Calculated properties

Compound & Space group & Theory & Fraction of electron scattering due to polar phonons in the pure crystal at 900 K [%] & AMSET n-type PF_best/PF_worst at 900 K and the optimal doping for the best axis & Maximum n-type power factor along the best axis at 900 K (AMSET) [μW/(cm K²)] & AMSET n-type conductivity at 900 K for n = 10¹⁹ cm⁻³ [S/cm] & AMSET carrier mobility at an n-type doping level of 10¹⁹ cm⁻³ and T = 900 K [cm² V⁻¹ s⁻¹] \\
\hline
dirubidium chromate & Pnma, orthorhombic & AMSET without the carriers' screening of phonons (r2SCAN's bands fitted to HSE06's, with spin-orbit coupling) & 99 & 2.8 & 0.2 & 0.00 & 0.0 \\
AgScS2 & R3m & AMSET without the carriers' screening of phonons (r2SCAN's bands fitted to HSE06's, with spin-orbit coupling) & 91 & 3.1 & 22.9 & 10 & 6 \\
CdBe$_2$Se$_3$ & Fdd2, orthorhombic & AMSET without the carriers' screening of phonons (r2SCAN's bands fitted to HSE06's, with spin-orbit coupling) & 97 & 1.5 & 14.6 & 33 & 21 \\
Sn$_7$SiO$_{16}$ & Immm, orthorhombic & AMSET without the carriers' screening of phonons (r2SCAN's bands fitted to HSE06's, with spin-orbit coupling) & 98 & 1.2 & 2.9 & 31 & 19 \\
MgZn$_3$Se$_4$ & I-42m, tetragonal & AMSET without the carriers' screening of phonons (r2SCAN's bands fitted to HSE06's, with spin-orbit coupling) & 96 & 1.0 & 4.6 & 90 & 56 \\
Ga$_3$O$_3$(AsO$_4$) & R3m, rhombohedral & AMSET without the carriers' screening of phonons (r2SCAN's bands fitted to HSE06's, with spin-orbit coupling) & 97 & 1.0 & 2.3 & 19 & 12 \\
monoclinic ZrO2 & P21/c & AMSET without the carriers' screening of phonons (r2SCAN's bands fitted to HSE06's, with spin-orbit coupling) & 98 & 2.4 & 6.1 & 2 & 1 \\
BaY2Te4 & Pnma & AMSET without the carriers' screening of phonons (r2SCAN's bands fitted to HSE06's, with spin-orbit coupling) & 97 & 7.5 & 9.9 & 16 & 10 \\
In$_6$TeO$_{12}$ & R-3, rhombohedral & AMSET without the carriers' screening of phonons (r2SCAN's bands fitted to HSE06's, with spin-orbit coupling) & 99 & 1.1 & 2.6 & 31 & 19 \\
La$_4$Bi$_2$O$_9$ & P1, triclinic & AMSET without the carriers' screening of phonons (r2SCAN's bands fitted to HSE06's, with spin-orbit coupling) & 95 & 4.7 & 1.4 & 1 & 0.0 \\
Bi$_3$W$_2$AsO$_{12}$ & P1, triclinic & AMSET without the carriers' screening of phonons (r2SCAN's bands fitted to HSE06's, with spin-orbit coupling) & 87 & 15.5 & 5.3 & 2 & 1 \\
Tl$_2$HgSnSe$_4$ & I-42m, tetragonal & AMSET without the carriers' screening of phonons (r2SCAN's bands fitted to HSE06's, with spin-orbit coupling) & 97 & 1.4 & 17.1 & 16 & 10 \\
defect chalcopyrite CdIn2Te4 & I-4 & AMSET without the carriers' screening of phonons (r2SCAN's bands fitted to HSE06's, with spin-orbit coupling) & 92 & 3.1 & 24.0 & 67 & 42 \\
MgBe$_2$Te$_3$ & Cc, monoclinic & AMSET without the carriers' screening of phonons (r2SCAN's bands fitted to HSE06's, with spin-orbit coupling) & 92 & 1.4 & 20.4 & 44 & 27 \\
CaSnF$_4$ & P4/mmm, tetragonal & AMSET without the carriers' screening of phonons (r2SCAN's bands fitted to HSE06's, with spin-orbit coupling) & 98 & 1.6 & 3.4 & 3 & 2 \\
zircon-type yttrium vanadate & - & AMSET without the carriers' screening of phonons (r2SCAN's bands fitted to HSE06's, with spin-orbit coupling) & 100 & 1.3 & 2.9 & 3 & 2 \\
Ba3Hf2O7 & I4/mmm & AMSET without the carriers' screening of phonons (r2SCAN's bands fitted to HSE06's, with spin-orbit coupling) & 99 & 5.8 & 8.7 & 4 & 3 \\